The etch step (*O)2SiF2 + CF3(g) → (*O)SiF2• + *OCF3 (CF3• breaking the Si-O back bond, from the O side) on amorphous SiO2 with an areal fluorine density of 4.1 atoms/nm² (before its 1.61 Å bond breaks, one Si at the site has bonded neighbors F at 1.56, 1.58 Å and O at 1.60, 1.61 Å, simulation cell area 1.45 nm²) was studied in rev-vdW-DF2//r2SCAN+rVV10 (remark: not checked against measurements; one patch of a glass that a learned potential made; one site of one small amorphous model; the surface is metastable, as it has a lower form), where its energy of adsorption before reaction (negative = favourable) equals -0.24 eV, its energy change on forming the product from the separated reactants equals 1.56 eV and its ΔE_rxn (separated reactants → product, best site found) equals 1.25 eV.

The etch step (*O)(*Si)(*SiCl)SiCl + Cl(g) → (*O)(*SiCl)SiCl2 + *Si• (Cl• breaking the Si-Si back bond; O inserted in one of its back bonds) on Si(100)-(2×1), with one Cl on each dimer atom (1.18 nm² cell) was studied in HSE06-D3(BJ)//r2SCAN+rVV10 (remark: not checked against measurements; without the halogen atom's spin-orbit coupling), where its adsorption energy of the reactant in the initial state, negative when bound equals -0.18 eV and its energy of the product relative to the separated reactants equals -2.01 eV.

The reaction N-H* + SiHMe3 → N-SiMe3* + H2 (first ligand exchange) on β-Si3N4(0001) with 6.0 NH2 and 6.0 NH per nm² (1.50 nm² cell) was studied in HSE06-D3(BJ)//r2SCAN+rVV10 (remark: not checked against measurements), where its pre-reaction adsorption energy (negative = energetically favorable) equals -0.42 eV, its energy of reaction ΔEr (reactants and products both separated) equals -0.79 eV, its ΔE_rxn from separated reactants to products still adsorbed on the surface equals -0.84 eV and its energy required to desorb the gaseous product equals 0.05 eV.

The ligand transfer F* + Ga(NMe2)3 → NMe2* + GaF(NMe2)2, which hands NMe2 to a top Al atom (originally bonded to 3 O and 3 F) on surface-fluorinated α-Al2O3(0001), 15.3 F nm⁻² (1.37 nm² supercell) was studied in HSE06-D3(BJ)//r2SCAN+rVV10 (remark: not checked against measurements), where its adsorption energy of the reactant in the initial state, negative when bound equals -0.79 eV and its net reaction energy including product desorption, relative to the separated reactants, for the lowest-energy surface form found equals 1.14 eV.